With r²SCAN+rVV10, we obtain for Ba2InSbO (P21/m) an EFG tensor eigenvalue Vzz for In of -10.8 ×10²¹ V/m², a ηQ(In) of 0.28, an In quadrupolar coupling constant CQ (absolute value) of 202 MHz, a highest ν_NQR(In) of 33.4 MHz, an EFG tensor eigenvalue Vzz for Sb of -15.8 ×10²¹ V/m² and a ηQ(Sb) of 0.08.
With r2SCAN, we obtain for the scandium oxide Sc4O (Pm-3m) an EFG tensor eigenvalue Vzz for O of 0.00 ×10²¹ V/m².
Calculations on the radium calcium yttrium oxide RaCa2Y6O12 (P-6) with r2SCAN yield an EFG tensor eigenvalue Vzz for Ra of 63.5 ×10²¹ V/m² and a ηQ(Ra) of 0.00.
Calculations on the sodium silver plutonium chloride NaAg2PuCl6 (R-3) with r²SCAN+U yield an EFG tensor eigenvalue Vzz for Cl of 4.62 ×10²¹ V/m², a ηQ(Cl) of 0.11, a Cl quadrupolar coupling constant CQ (absolute value) of 9.12 MHz and a highest ν_NQR(Cl) of 4.57 MHz.
Calculations on Sc6Ag5Ga (Cmmm) with r2SCAN yield an EFG tensor eigenvalue Vzz for Ga of -0.57 ×10²¹ V/m², a ηQ(Ga) of 0.61, a Ga quadrupolar coupling constant CQ (absolute value) of 2.34 MHz and a highest ν_NQR(Ga) of 1.24 MHz.
Calculations on Ca2PtPuO6 (C2/m) with r²SCAN+U yield an EFG tensor eigenvalue Vzz for Ca of -4.30 ×10²¹ V/m², a ηQ(Ca) of 0.48, a Ca quadrupolar coupling constant CQ (absolute value) of 4.24 MHz and a highest ν_NQR(Ca) of 0.887 MHz.
Calculations on the chromium americium oxide CrAmO3 (Pnma) with r²SCAN+U yield an EFG tensor eigenvalue Vzz for Cr of -0.41 ×10²¹ V/m², a ηQ(Cr) of 0.84, a Cr quadrupolar coupling constant CQ (absolute value) of 1.48 MHz and a highest ν_NQR(Cr) of 0.823 MHz.
With r2SCAN, we obtain for NaPt2Se3 (P-3m1) an EFG tensor eigenvalue Vzz for Na of -0.48 ×10²¹ V/m², a ηQ(Na) of 0.00, a Na quadrupolar coupling constant CQ (absolute value) of 1.21 MHz, a highest ν_NQR(Na) of 0.607 MHz, an EFG tensor eigenvalue Vzz for Se of -12.0 ×10²¹ V/m² and a ηQ(Se) of 0.44.
Calculations on the yttrium nickel silver germanide Y2Ni4AgGe3 (P-4m2) with r2SCAN yield an EFG tensor eigenvalue Vzz for Y of 1.61 ×10²¹ V/m², a ηQ(Y) of 0.15, an EFG tensor eigenvalue Vzz for Ag of 5.11 ×10²¹ V/m² and a ηQ(Ag) of 0.00.
Calculations on the lanthanum magnesium arsenide LaMg3As3 (R-3) with r²SCAN+rVV10 yield an EFG tensor eigenvalue Vzz for La of -1.51 ×10²¹ V/m², a ηQ(La) of 0.00, a La quadrupolar coupling constant CQ (absolute value) of 7.53 MHz, a highest ν_NQR(La) of 1.61 MHz, an EFG tensor eigenvalue Vzz for Mg of -0.59 ×10²¹ V/m² and a ηQ(Mg) of 0.58.
With r2SCAN, we obtain for PdCu2Au intermetallic (P4/mmm) an EFG tensor eigenvalue Vzz for Pd of 2.41 ×10²¹ V/m², a ηQ(Pd) of 0.00, a Pd quadrupolar coupling constant CQ (absolute value) of 38.4 MHz, a highest ν_NQR(Pd) of 11.5 MHz, an EFG tensor eigenvalue Vzz for Cu of 1.16 ×10²¹ V/m² and a ηQ(Cu) of 0.88.
With r²SCAN+rVV10, we obtain for CsKTlCl3 (P21/m) an EFG tensor eigenvalue Vzz for Cs of -2.24 ×10²¹ V/m², a ηQ(Cs) of 0.01, a Cs quadrupolar coupling constant CQ (absolute value) of 0.186 MHz, a highest ν_NQR(Cs) of 0.040 MHz, an EFG tensor eigenvalue Vzz for K of -1.20 ×10²¹ V/m² and a ηQ(K) of 0.41.
Calculations on Pd2Cu5Ag2 intermetallic (C2/m) with r2SCAN yield an EFG tensor eigenvalue Vzz for Pd of -0.61 ×10²¹ V/m², a ηQ(Pd) of 0.33, a Pd quadrupolar coupling constant CQ (absolute value) of 9.73 MHz, a highest ν_NQR(Pd) of 2.86 MHz, an EFG tensor eigenvalue Vzz for Ag of -1.35 ×10²¹ V/m² and a ηQ(Ag) of 0.83.
Calculations on Sc4PdAg2Al (R-3m) with r2SCAN yield an EFG tensor eigenvalue Vzz for Al of -0.64 ×10²¹ V/m², a ηQ(Al) of 0.00, an Al quadrupolar coupling constant CQ (absolute value) of 2.27 MHz and a highest ν_NQR(Al) of 0.681 MHz.
With r²SCAN+rVV10, we obtain for the strontium bismuth selenide Sr3BiSe4 (I4/mmm) an EFG tensor eigenvalue Vzz for Bi of 95.8 ×10²¹ V/m², a ηQ(Bi) of 0.00, a Bi quadrupolar coupling constant CQ (absolute value) of 977 MHz and a highest ν_NQR(Bi) of 163 MHz.
With r2SCAN, we obtain for Ca6Ag3Zn intermetallic (P21/m) an EFG tensor eigenvalue Vzz for Zn of 0.61 ×10²¹ V/m², a ηQ(Zn) of 0.80, a Zn quadrupolar coupling constant CQ (absolute value) of 1.79 MHz and a highest ν_NQR(Zn) of 0.488 MHz.